compound	system	functional	remark	CQ(⁶⁹Ga) [MHz]	atomic spin population (Voronoi partitioning) [electrons]
beta-Ga2O3	(S_O–Mg_Ga) defect complex, charge 0, spin 1/2, on the O site with 3 Ga at a mean 1.91 Å and the Ga site with 6 O at a mean 2.00 Å, about C1 symmetry, nucleus: Ga with 3 O at 1.81 to 1.83 Å and 1 S at 2.21 Å, 2.21 Å from the atom with the most spin	DD-PBE0 on HSE06 geometries	this charge is never the stable one	24.4	0.002
hexagonal GaN	(Mn_Ga–Cd_Ga) defect complex, charge 0, spin 3/2, about Cs symmetry, nucleus: Ga with 4 N at 1.93 to 1.96 Å, 3.21 Å from the atom with the most spin, mean of 2 alike	r²SCAN on HSE06 geometries	-	13.2	0.014